NaAgCo2O4 (P-3m1), temperature: 300 by Boltzmann equation in r2SCAN+U -> κl,avg (300 K, phonon BTE, r2SCAN+U) 43.92 W/(m K), smallest eigenvalue of the κ_lat tensor (r2SCAN+U, T = 300 K) 12.49 W/(m K), lattice thermal conductivity anisotropy κ_max/κ_min at room temperature (r2SCAN+U) 4.8, mean phonon Γ/ω (r2SCAN+U, 300 K) 0.6 %, κC/(κP + κC) at room temperature (r2SCAN+U phonon BTE) 0.33 %
Re2Al3Si (P4mm, no. 99) by r²SCAN -> incompressibility 206 GPa
Cd4Se3S (I-42m, no. 121) by r²SCAN -> theoretical density 5.34 g/cm^3, energy above the lowest-energy combination of other phases 4 meV/atom, cohesive energy 2.62 eV atom⁻¹
cesium monoantimonide (Pnma, no. 62) by r2SCAN+rVV10 -> calculated VBM–CBM gap 0.00 eV; vs experiment: CsSb (P212121): band gap 0.8 eV
zinc-blende magnesium selenide (F-43m, no. 216), temperature: 300 by HSE -> largest eigenvalue of the κl tensor at room temperature (HSE06 + BTE) 25.59 W/(m K), mean lattice contribution to the thermal conductivity at room temperature with all elements monoisotopic (Boltzmann equation, HSE06) 28.17 W/(m K), 4-phonon scattering normalised by total scattering for heat-transporting modes at room temperature (phonon Boltzmann equation, HSE06 hybrid DFT) 15.4 %, mean free path above which phonons carry half of the heat at room temperature (Boltzmann transport, HSE06) 87.0 nm, lattice thermal conductivity along the a axis at room temperature from the Boltzmann transport equation with HSE06 25.59 W/(m K), BTE-calculated LTC along the b axis at room temperature using HSE06 25.59 W/(m K)
LiNbGa2 (P4/mmm, no. 123) by r²SCAN -> incompressibility 110 GPa
YIrH6 (P3221) by Meep, on r2SCAN with the gap of HSE06 -> extinction ratio of the wire grid at 193 nm 34.8 dB, WGP transmittance at 193 nm 25 %
stibiotantalite (TaSbO4), gap: G0W0, wavelength: 193, period: 100, width: 30, height: 150 by r2SCAN+rVV10 with the gap of G0W0@r2SCAN, with independent particles -> thin-film refractive index (n) at λ = 193 nm 2.77, imaginary refractive index k of the film at 193 nm 1.34